Calculated properties

With r2SCAN+rVV10 with HSE06 band edges, we obtain for C2/c Y2SiO5(10-1) covered by P63/mmc Mg(10-11) (remark: this method failed a lab check: a barrier's change between two metals on one substrate) an n-type Schottky barrier of 1.27 eV and a p-type Schottky barrier of 5.29 eV.
Calculations on YPt3 on Si(001) with r2SCAN with HSE06 band edges (remark: this method failed its lab check) yield an n-type Schottky barrier of 0.72 eV and a p-type Schottky barrier of 0.39 eV.